DFT results

AgC2GeMo4 [P-6m2] by rev-vdW-DF2 → energy of formation 0.04 eV per atom
Bi2Cu2O4SSeSn [Cmcm] by DFT (PBEsol) → energy of formation -0.94 eV per atom
Ba2O6SnTi [P4/mmm] by r2SCAN meta-GGA → energy of formation -2.97 eV per atom
Hg2Pb5Se2Te5 [R3m] by DFT (PBEsol) → energy of formation -0.29 eV per atom
KLiPb2S3 [Cm] by DFT (PBEsol) → energy of formation -0.79 eV per atom
B2GaNSb2 [P3m1] by SOGGA → energy of formation 0.18 eV per atom
W2RhAl3 [R-3m] by SevenNet-0 (machine-learned potential) → energy of formation -0.41 eV per atom
Pd5ZnZr [P4/mmm] by SG4 → energy of formation -0.55 eV per atom
Al5ScTi4 [P4/mmm] by DFT (PBEsol) → energy of formation -0.41 eV per atom
ordered Hf1.5Zr0.5InC [P-6m2] by PET-OMat-S (machine-learned potential) → energy of formation -0.74 eV per atom
CaO6PbSn2 [P4/mmm] by AM05 → energy of formation -1.75 eV per atom
AuGaS2 [P42/m] by HSE06 hybrid DFT → energy of formation -0.54 eV per atom